Computed values

formula; symmetry; method; result
VUTlO₆; C2; DFT-r2SCAN; "n-type DOS effective mass 41 m_0; effective conduction band density of states (300 K) 6.7e+21 cm^-3; spacing of the two lowest CBs 0.02 eV; mh* 3.1 m_0; mdh* 5.2 m_0; VB effective density of states at room temperature 3e+20 cm^-3"
NpI₄O₁₂; P4₂/n; r²SCAN+rVV10; "n-type DOS effective mass 12 m_0; effective conduction band density of states (300 K) 1.1e+21 cm^-3; E(next same-spin CB) − E(lowest CB) 0.00 eV; energy separation to the opposite-spin conduction band minimum 0.89 eV; mh* 44 m_0; mdh* 19 m_0"
Cs₂Ag₂Ni(SCN)₆·2H₂O; P2₁/c; r²SCAN+rVV10; "n-type DOS effective mass 8.9 m_0; effective conduction band density of states (300 K) 6.6e+20 cm^-3; E(next same-spin CB) − E(lowest CB) 0.00 eV; energy separation to the opposite-spin conduction band minimum 1.07 eV; mh* 2.5 m_0; mdh* 2.6 m_0"
NdHoGeCl2; P3m1; r²SCAN+rVV10; "n-type DOS effective mass 0.97 m_0; effective conduction band density of states (300 K) 2.4e+19 cm^-3; spacing of the two lowest CBs 2.42 eV; mh* 1.0 m_0; mdh* 2.3 m_0; VB effective density of states at room temperature 9e+19 cm^-3"
GaScO₃; R3̄; DFT-r2SCAN; "n-type DOS effective mass 8.9 m_0; effective conduction band density of states (300 K) 6.6e+20 cm^-3; spacing of the two lowest CBs 0.12 eV; mh* 2.1 m_0; mdh* 10 m_0; VB effective density of states at room temperature 8.4e+20 cm^-3"
SnCo₂RbCl₈; R3̄; r²SCAN+U+rVV10; "n-type DOS effective mass 1.1 m_0; effective conduction band density of states (300 K) 2.7e+19 cm^-3; E(next same-spin CB) − E(lowest CB) 3.59 eV; energy separation to the opposite-spin conduction band minimum 1.75 eV; mh* 7.8 m_0; mdh* 7.8 m_0"
FeTlNaCl₅; C2/c; r²SCAN+U+rVV10; "n-type DOS effective mass 23 m_0; effective conduction band density of states (300 K) 2.9e+21 cm^-3; E(next same-spin CB) − E(lowest CB) 0.00 eV; mh* 15 m_0; mdh* 8.0 m_0; VB effective density of states at room temperature 5.6e+20 cm^-3"
Ba3P14; P21/c; DFT-r2SCAN; "n-type DOS effective mass 1.6 m_0; effective conduction band density of states (300 K) 5e+19 cm^-3; spacing of the two lowest CBs 0.00 eV; mh* 2.2 m_0; mdh* 3.3 m_0; VB effective density of states at room temperature 1.5e+20 cm^-3"
MnSeO₄·5H₂O; P1̄; r²SCAN+U+rVV10; "n-type DOS effective mass 0.42 m_0; effective conduction band density of states (300 K) 6.9e+18 cm^-3; E(next same-spin CB) − E(lowest CB) 0.81 eV; energy separation to the opposite-spin conduction band minimum 0.06 eV; mh* 13 m_0; mdh* 7.4 m_0"
Mg2PuN3; Pnma; DFT-r2SCAN; "n-type DOS effective mass 16 m_0; effective conduction band density of states (300 K) 1.5e+21 cm^-3; E(next same-spin CB) − E(lowest CB) 0.00 eV; mh* 2.5 m_0; mdh* 3.5 m_0; VB effective density of states at room temperature 1.7e+20 cm^-3"
SrOs2F11; I4/mcm; DFT-r2SCAN; "n-type DOS effective mass 30 m_0; effective conduction band density of states (300 K) 4.1e+21 cm^-3; E(next same-spin CB) − E(lowest CB) 0.00 eV; energy separation to the opposite-spin conduction band minimum 1.79 eV; mh* 9.5 m_0; mdh* 5.3 m_0"
In₂CaF₈; C2/m; DFT-r2SCAN; "n-type DOS effective mass 0.48 m_0; effective conduction band density of states (300 K) 8.4e+18 cm^-3; spacing of the two lowest CBs 2.91 eV; mh* 5.1 m_0; mdh* 11 m_0; VB effective density of states at room temperature 8.9e+20 cm^-3"
CsN₃S₂O₄; P2₁/c; DFT-r2SCAN; "n-type DOS effective mass 17 m_0; effective conduction band density of states (300 K) 1.8e+21 cm^-3; spacing of the two lowest CBs 0.00 eV; mh* 11 m_0; mdh* 8.6 m_0; VB effective density of states at room temperature 6.4e+20 cm^-3"
Rb5Tl3O; Cmcm; DFT-r2SCAN; "n-type DOS effective mass 0.80 m_0; effective conduction band density of states (300 K) 1.8e+19 cm^-3; spacing of the two lowest CBs 0.30 eV; mh* 0.86 m_0; mdh* 2.4 m_0; VB effective density of states at room temperature 9e+19 cm^-3"
KCoTiO4; I-4; r²SCAN+U; "n-type DOS effective mass 18 m_0; effective conduction band density of states (300 K) 1.9e+21 cm^-3; E(next same-spin CB) − E(lowest CB) 0.54 eV; mh* 2.6 m_0; mdh* 3.8 m_0; VB effective density of states at room temperature 1.8e+20 cm^-3"
BaYb2Si3O10; P21/m; DFT-r2SCAN; "n-type DOS effective mass 28 m_0; effective conduction band density of states (300 K) 3.7e+21 cm^-3; E(next same-spin CB) − E(lowest CB) 0.02 eV; mh* 23 m_0; mdh* 14 m_0; VB effective density of states at room temperature 1.3e+21 cm^-3"
NpSc₂K₂O₆; C2/m; DFT-r2SCAN; "n-type DOS effective mass 7.8 m_0; effective conduction band density of states (300 K) 5.5e+20 cm^-3; E(next same-spin CB) − E(lowest CB) 0.02 eV; mh* 19 m_0; mdh* 14 m_0; VB effective density of states at room temperature 1.3e+21 cm^-3"
Cu2CdSiTeSe3; Cm; DFT-r2SCAN; "n-type DOS effective mass 0.11 m_0; effective conduction band density of states (300 K) 9.5e+17 cm^-3; spacing of the two lowest CBs 1.10 eV; mh* 0.71 m_0; mdh* 1.4 m_0; VB effective density of states at room temperature 4e+19 cm^-3"
Al₂Ba₃N₄; C2/c; DFT-r2SCAN; "n-type DOS effective mass 1.3 m_0; effective conduction band density of states (300 K) 3.5e+19 cm^-3; spacing of the two lowest CBs 0.26 eV; mh* 1.7 m_0; mdh* 4.6 m_0; VB effective density of states at room temperature 2.4e+20 cm^-3"
TlRb₅Cl₆; C2/m; r²SCAN+rVV10; "n-type DOS effective mass 1.1 m_0; effective conduction band density of states (300 K) 3.1e+19 cm^-3; spacing of the two lowest CBs 0.42 eV; mh* 7.9 m_0; mdh* 9.6 m_0; VB effective density of states at room temperature 7.5e+20 cm^-3"
TmCaCsCl₆; P312; r²SCAN+rVV10; "n-type DOS effective mass 6.9 m_0; effective conduction band density of states (300 K) 4.6e+20 cm^-3; spacing of the two lowest CBs 0.00 eV; mh* 8.7 m_0; mdh* 16 m_0; VB effective density of states at room temperature 1.6e+21 cm^-3"
K3NaMo2O8; C2/c; DFT-r2SCAN; "n-type DOS effective mass 6.2 m_0; effective conduction band density of states (300 K) 3.8e+20 cm^-3; spacing of the two lowest CBs 0.03 eV; mh* 12 m_0; mdh* 20 m_0; VB effective density of states at room temperature 2.2e+21 cm^-3"
SrAlO₄B; Pccn; DFT-r2SCAN; "n-type DOS effective mass 0.52 m_0; effective conduction band density of states (300 K) 9.3e+18 cm^-3; spacing of the two lowest CBs 0.60 eV; mh* 4.3 m_0; mdh* 6.0 m_0; VB effective density of states at room temperature 3.7e+20 cm^-3"
KTiF4; Pnma; r²SCAN+U; "n-type DOS effective mass 33 m_0; effective conduction band density of states (300 K) 4.7e+21 cm^-3; E(next same-spin CB) − E(lowest CB) 0.00 eV; mh* 28 m_0; mdh* 29 m_0; VB effective density of states at room temperature 4e+21 cm^-3"
AgLaBaSe₃; Pnma; r²SCAN+rVV10; "n-type DOS effective mass 1.5 m_0; effective conduction band density of states (300 K) 4.8e+19 cm^-3; spacing of the two lowest CBs 0.00 eV; mh* 0.89 m_0; mdh* 0.86 m_0; VB effective density of states at room temperature 2e+19 cm^-3"
Cs3WH8; I-42m; DFT-r2SCAN; "n-type DOS effective mass 1.8 m_0; effective conduction band density of states (300 K) 5.9e+19 cm^-3; E(next same-spin CB) − E(lowest CB) 1.13 eV; mdh* 20 m_0; VB effective density of states at room temperature 2.3e+21 cm^-3; separation of the two highest valence bands in the VBM spin channel 2.03 eV"
Ba2ThTiS6; C2/m; r²SCAN+rVV10; "n-type DOS effective mass 1.9 m_0; effective conduction band density of states (300 K) 6.7e+19 cm^-3; spacing of the two lowest CBs 0.05 eV; mh* 1.2 m_0; mdh* 2.1 m_0; VB effective density of states at room temperature 7.4e+19 cm^-3"
Nb₃Sc₁₁O₂₄; P1; DFT-r2SCAN; "n-type DOS effective mass 7.5 m_0; effective conduction band density of states (300 K) 5.1e+20 cm^-3; spacing of the two lowest CBs 0.01 eV; mh* 3.7 m_0; mdh* 4.1 m_0; VB effective density of states at room temperature 2.1e+20 cm^-3"
Mn₆(PO₄)₄·H₂O; Cc; r²SCAN+U; "n-type DOS effective mass 0.49 m_0; effective conduction band density of states (300 K) 8.7e+18 cm^-3; E(next same-spin CB) − E(lowest CB) 1.08 eV; mh* 11 m_0; mdh* 11 m_0; VB effective density of states at room temperature 9.4e+20 cm^-3"
C₁₂H₇CuN₆O₂; P2₁; r²SCAN+rVV10; "n-type DOS effective mass 11 m_0; effective conduction band density of states (300 K) 9e+20 cm^-3; spacing of the two lowest CBs 0.00 eV; mh* 19 m_0; mdh* 13 m_0; VB effective density of states at room temperature 1.1e+21 cm^-3"
IrAgRb₂Cl₆; Fm3̄m; r²SCAN+rVV10; "n-type DOS effective mass 0.85 m_0; effective conduction band density of states (300 K) 2e+19 cm^-3; spacing of the two lowest CBs 2.05 eV; mh* 2.6 m_0; mdh* 12 m_0; VB effective density of states at room temperature 9.9e+20 cm^-3"
NdBi2O4Br; P4/mmm; DFT-r2SCAN; "n-type DOS effective mass 0.30 m_0; effective conduction band density of states (300 K) 4.1e+18 cm^-3; spacing of the two lowest CBs 2.00 eV; mh* 1.1 m_0; mdh* 2.0 m_0; VB effective density of states at room temperature 7.3e+19 cm^-3"